Compound; Symmetry; System; experiment; Functional; Calculated band-gap energy [eV]
Al4P3As; Cm; -1.2% uniaxial strain along [010]; -; r2SCAN; 1.7
niningerite (magnesium sulfide); -; +3% biaxial strain parallel to (001); -; GW (G0W0@PBE); 3.9
orthorhombic SbBN2; Amm2, No. 38; -; -; LDA; 1.0
orthorhombic MnFePtNi; Pmmm, No. 47; uniaxial [100] strain of +2.4%; -; PBE; 0.0
monoclinic NbTi3O8; C2/m, No. 12; -; -; LDA; 0.0
cubic SnGeO4; F-43m, No. 216; -; -; PBE0; 4.4
rhombohedral SiGe; R-3m, No. 166; uniaxial [11-20] strain of +3%; Si0.5Ge0.5 (alloy, amorphous): optical gap = 1.45 eV (film, hydrogenated a-Si,Ge:H, about 50 at.% Ge, glow discharge, Tauc plot); HSE06@PBE; 0.6
hübnerite (manganese tungstate); -; AFM, alternating (001) planes; -; HSE06; 2.4